Computed values

the transition state for diffusion of H into the Mo(111) surface (the most weakly bound atom of an adsorbed layer of 9.7 H atoms/nm² (5 per cell), with the others left on the surface, between its most stable site on the surface and that up to 2.15 Å deep) was studied in rev-vdW-DF2, where its height of H above the clean surface's top atoms equals -1.59 Å, its distance from H to the nearest Mo equals 1.79 Å, its distance from H to the nearest other H of the layer equals 3.28 Å and its Bader charge of H equals -0.46 e.
the transition state for H penetration into the Ti(0001) surface (H at 1.9 at./nm², between its strongest binding sites on the surface and within 2.15 Å below it) was studied in rev-vdW-DF2 (remark: magnetic, but relaxed without spin), where its height of H above the clean surface's top atoms equals -0.16 Å, its distance from H to the nearest Ti equals 1.80 Å and its Bader charge of H equals -0.78 e.
Within rev-vdW-DF2, H in place of one Al atom 2.4 Å below the Al(111) surface (H sits at the side of the vacancy, whose formation is included) is found to have a height of H above the clean surface's top atoms of -1.66 Å, a displacement of H from the lattice site of 1.72 Å, a distance from H to the nearest Al of 1.83 Å, a Bader charge of H of -0.92 e and a largest displacement of a host atom of 0.21 Å.